{"formula": "InGaZnO4 (amorphous)", "case": "O atom (of a hydroxyl; neighbours Zn at 2.00 Å (which has 4 O), Zn at 2.15 Å (4 O), In at 2.18 Å (6 O); H at 0.979 Å; 0.98 Å from the defect) at interstitial H (charge +1; as a hydroxyl; nearest metals Zn at 2.5 Å, Zn at 2.5 Å, In at 2.6 Å, Zn at 2.7 Å and Ga at 3.1 Å)", "xc": "HSE06 on r2SCAN geometries", "remark": "such values missed their lab check; a learned potential made the glass; includes a lasting rearrangement of the glass; the sign means little, as η is near 1", "quadrupole coupling C_Q of ¹⁷O [MHz]": -5.49, "field-gradient asymmetry η": 0.90}